Simulation summary

KLuS2 [R-3m] by r²SCAN -> magnetic moment per atom 0.00 μ_B/atom
RbNbF6 [I41] by PBE -> magnetic moment per atom 0.00 μ_B/atom
InReO4 [I41/a] by r²SCAN -> magnetic moment per atom 0.00 μ_B/atom
Li3CaCuN2 [Imma] by HSE06 -> magnetic moment per atom 0.00 μ_B/atom
CsAcCdTe3 [Cmcm] by PBE -> magnetic moment per atom 0.00 μ_B/atom
BaAuP [P63/mmc] by r²SCAN -> magnetic moment per atom 0.00 μ_B/atom
Fe2Co5Ga [I4/mmm] by PBE -> magnetic moment per atom 1.66 μ_B/atom
NaCoO2 [Pna21] by r²SCAN -> magnetic moment per atom 0.00 μ_B/atom
Li2SbO4 [Imma] by PBE -> magnetic moment per atom 0.14 μ_B/atom
MgSiAs2 [Pna21] by r²SCAN -> magnetic moment per atom 0.00 μ_B/atom
Li3Lu4Pt4Si4 [P-43m] by r²SCAN -> magnetic moment per atom 0.00 μ_B/atom
Ni4BeAs [P-6] by r²SCAN -> magnetic moment per atom 0.00 μ_B/atom
KPdRhF6 [P4mm] by r²SCAN -> magnetic moment per atom 0.00 μ_B/atom
AgVF6 [R-3] by r²SCAN -> magnetic moment per atom 0.00 μ_B/atom
NiPdHg4 [P4/mmm] by r²SCAN -> magnetic moment per atom 0.00 μ_B/atom
ordered CaCd1.5Zn0.5 [P63/mmc] by r²SCAN -> magnetic moment per atom 0.00 μ_B/atom
Pb2(BO3)Br [P321] by r2SCAN+rVV10 -> magnetic moment per atom 0.00 μ_B/atom
BiAsO3 [P-1] by r²SCAN -> magnetic moment per atom 0.00 μ_B/atom
VNi6Be [P4/mmm] by r²SCAN -> magnetic moment per atom 0.08 μ_B/atom
Na3NiO3 [C2/m] by r²SCAN -> magnetic moment per atom 0.00 μ_B/atom
Fe2Ge2O7 [C2/m] by HSE06 -> magnetic moment per atom 0.00 μ_B/atom
Li8Sb2O7 [Cm] by r²SCAN -> magnetic moment per atom 0.00 μ_B/atom
Ti2TaC2 [C2/m] by r²SCAN -> magnetic moment per atom 0.00 μ_B/atom
GdZrTeI5 [P1] by r²SCAN -> magnetic moment per atom 0.88 μ_B/atom